DFT results

HfTi3Cu2 [P4mm] | r²SCAN | shear modulus of elasticity: 59.3 GPa | Young's modulus (Y): 155 GPa | Poisson's ratio σ: 0.30 | density ρ: 7.76 g/cm³ | bulk modulus under hydrostatic loading: 131 GPa | universal anisotropy factor A_U: 0.56
orthorhombic EuAtBr [Pnma] | r2SCAN+rVV10 | number of 5d electrons per europium atom in filled states: 1.2 | number of 4f electrons per europium atom in filled states: 7.0 | occupied Eu 4f band center relative to the valence band maximum: -0.08 eV | number of 6p electrons per astatine atom in filled states: 5.2 | occupied At 6p band center relative to the valence band maximum: -3.37 eV | number of 4p electrons per bromine atom in filled states: 5.4
tetragonal Mg2BaF6 [P4/mmm] | r²SCAN | elastic modulus c11: 137 GPa | elastic modulus c12: 36.8 GPa | elastic modulus c13: 66.2 GPa | elastic modulus c33: 103 GPa | elastic modulus c44: 20.8 GPa | elastic modulus c66: 45.4 GPa
triclinic Ru2Zn3La4Sr6O20 [P1] | r²SCAN | number of 5d electrons per lanthanum atom in filled states: 1.2 | occupied La 5d band center relative to the valence band maximum: -2.83 eV | number of 4f electrons per lanthanum atom in filled states: 0.2 | occupied La 4f band center relative to the valence band maximum: -1.99 eV | number of 3d electrons per zinc atom in filled states: 9.9 | occupied Zn 3d band center relative to the valence band maximum: -4.93 eV
orthorhombic Bi5Sr [Cmmm] | r2SCAN+rVV10 | DOS(E_F) (with SOC): 0.54 per eV per atom
monoclinic AlLi2B5O10 [P21/c] | r²SCAN | energy above hull (E_hull): 9 meV atom⁻¹ | cohesion energy: 6.36 eV atom⁻¹ | density ρ: 2.28 g/cm³
Nb6InSb [Pm-3] | r²SCAN | Bader volume averaged over Nb sites: 17.4 Å^3 | Bader volume averaged over In sites: 20.7 Å^3 | Bader volume averaged over Sb sites: 23.2 Å^3
Rb3NiO2 [P41212] | r²SCAN | electron band mass: 5.40 m0